Computed values

* acetylacetone (enol) adsorbed on bare monoclinic HfO2(001), intact molecule, surface coverage 0.95 nm^-2: RPA@PBEsol//r2SCAN+rVV10 (remark: not checked against measurements; the surface is metastable, as it has a lower form; at best metastable, as a reacted form is lower in r2SCAN+rVV10; a bond of the surface opens) adsorption energy (negative if bound) -2.81 eV
* SiMe4 adsorbed on α-cristobalite SiO2(101) with 4.9 Si-CH3 per nm², coverage 0.61 per nm², intact: RPBE-D3//r2SCAN+rVV10 (remark: not checked against measurements) adsorption energy (negative if bound) -0.36 eV